Calculated properties

When gaseous PtBr (name: platinum monobromide) is calculated with ωB97M-V//ωB97X-D3(BJ), the Pt 5d share of the extra electron's orbital in the relaxed anion is 57 %, the Pt 6s share of the extra electron's orbital in the relaxed anion is 39 %, the Br 4p share of the extra electron's orbital in the relaxed anion is 4 % and the root-mean-square radius of the extra electron's orbital in the relaxed anion is 1.5 Å.